Computed values

According to DFT-HSE06, Sn on Zn's site in wurtzite ZnO [P63mc] (charge +1, spin 1/2, about C3v symmetry, nucleus: Zn with 4 O at 1.94 to 2.04 Å, 3.32 Å from the atom with the most spin, mean of 6 alike) (remark: probably depends on the cell's size) has a zinc-67 nuclear quadrupole coupling constant (NQCC) of 14.4 MHz, an EFG asymmetry (Vxx − Vyy)/Vzz of 0.37, a Voronoi spin population of the atom of 0.012 electrons, an integrated s spin density inside the atomic PAW sphere of 0.004 electrons and an atomic p spin population ρp (PAW sphere) of 0.001 electrons.